Calculated properties

crystal, space group, case, functional, remark, result, experimental value
InAl4N4As, I-4, -, r²SCAN, -, CBM effective mass 0.23 m_0, -
SrPd3Au2, P6/mmm, -, LDA, -, average DOS within approximately ±0.2 eV of the Fermi level 0.598 states/eV per atom, -
InTlB2O6, "R-3, #148", -, LDA, -, CBM effective mass 0.46 m_0, -
CaBaO2, "P4/mmm, #123", -, LDA, -, formation energy -2.95 eV/atom, -
SnAuCuAg, "Pmmm, #47", -, HSE06, -, computed E_g 0.00 eV, -
TaLaN2O, "Fmmm, #69", +1.5% biaxial strain parallel to (001), TASK, -, computed E_g 1.25 eV, "unstrained TaLaN2O (perovskite): optical gap 2.0 eV (powder, from absorption onset wavelength, diffuse reflectance)"
MnReV6, "Cmmm, #65", -, PET-OMat-S (machine-learned potential), without LO-TO splitting, highest phonon wavenumber at q = 0 (without LO–TO splitting) 332 cm⁻¹, -
ZnBa2TeO6, "R-3m, #166", -, r²SCAN, -, CBM effective mass 0.38 m_0, -
Mn2CoSi3, Cmmm, -, r²SCAN, -, distance from cobalt to the furthest atom in its first coordination sphere 2.467 Å, -
Ir3MoZr4, "I4/mmm, #139", -, HSE06, doubtful: it includes the strain energy of another functional's geometry, formation energy -0.84 eV/atom, -
TiNi5Cu2, I4/mmm, -0.8% biaxial strain in the (001) plane, GAM, -, elastic strain energy 0.922 meV per atom; direction-averaged in-plane stress σ_ip (positive for tension) -1.011 GPa, -
NTe, Cmcm, started as P21/c, r²SCAN+rVV10, -, theoretical density 6.345 g/cc; lattice parameter a 3.289 Å; lattice constant b 10.69 Å, -
RhCoTiSi, "Cmmm, #65", +2% biaxial strain parallel to (001), WC, -, average DOS within approximately ±0.4 eV of the Fermi level 0.656 states/eV per atom, -
Cu8Ag, "P-31m, #162", -, r²SCAN, -, theoretical density 9.345 g/cc; average nearest-neighbor distance 2.517 Å; lattice parameter a 4.481 Å; lattice constant c 6.297 Å; minimum distance from Ag to any other atom 2.587 Å, -
CoTa3, "Cmmm, #65", pressure: 8 GPa, PBEsol+DMFT, -, largest lasting magnetic moment of any d shell in the paramagnetic regime 0.252 μ_B; maximum short-time (τ = 0) d-shell moment 1.463 μ_B; quasi-particle mass in units of the bare band mass 1.161, -
CClAs, "I4mm, #107", pressure: 1.5 GPa, r²SCANh, -, computed E_g 3.26 eV, -